tetragonal Co6AlGe (cobalt aluminum germanide) (P4/mmm, no. 123) by r2SCAN meta-GGA => misfit strain for the best symmetry-preserving match to InP(001) 4.6 %, minimum coincidence cell area A_min on InP(001) for misfit up to 2% 140 Å², misfit strain for the best simple symmetry-preserving match to InP(001) 4.6 %, strain ε at the optimal simple lattice match with InP(001) 4.6 %